Computed values

[Ba(OH)2(H2O)6] dissolved in water (distorted square antiprismatic, singlet) was studied in ωB97M-V/SMD//B3LYP-D4 with no outer waters, where its Ba–OH Wiberg bond index equals 0.04 and its Wiberg bond order between Ba and coordinated water equals 0.04.